First-principles data

| crystal | symmetry | case | functional | remark | result |
|---|---|---|---|---|---|
| InAg₂Ca | P4/mmm | - | HSE06 | - | ΔE_f -0.20 eV per atom |
| In₂MgBa | Fm-3m | - | PET-OMAD-S (machine-learned potential) | - | v_L (polycrystal) 2.890 km/s; shear sound speed (polycrystalline) 1.276 km/s; Debye temperature Θ_D from the average sound velocity 140.4 K |
| KNa5O2S | Cm | - | PBEsol | doubtful | ε_∞ (isotropic average) 3.582; static refractive index n(0) averaged over directions 1.893 |
| Nb6WZn | I4/mmm | - | HSE06 | without LO-TO splitting | highest-frequency Γ mode without LO–TO splitting 232 1/cm |
| ordered In₀.₅Ga₀.₅Sb₀.₂₅As₀.₇₅ | P4mm | - | HISS | - | calculated band gap E_g 0.00 eV |
| AlGaMgSeS₂Te | P1 | +1.6% equibiaxial strain in (001) | PET-OMat-S+D3(BJ) (machine-learned potential) | - | strain energy 1.362 meV/atom; average in-plane normal stress (+ tensile, − compressive) 0.539 GPa |
| ordered Mg₁.₅Zn₀.₅SiO₄ | Cm | uniaxial [001] strain of +2% | MACE-MPA-0 (machine-learned potential) | - | strain energy 3.039 meV/atom; stress along the uniaxial loading direction (positive for tension) 5.301 GPa |
| TeS₂ | C2 | P = 2 GPa | rev-vdW-DF2 | - | volume per atom 23.5 Å3/atom |
| NiAgV₆ | Pm-3 | - | PBEsol | - | volume per atom 13.1 Å3/atom |
| RhAuSe₂ | R-3m | - | N12 | - | volume per atom 21.7 Å3/atom |
| MgBa₂F₆ | P-3m1 | - | WC | - | electron effective mass 0.80 mₑ |
| ordered Cs₁.₅Rb₀.₅CuP | Pm | -1.2% equibiaxial strain in (100) | DD-RSH-CAM | - | calculated minimum direct band gap 2.158 eV |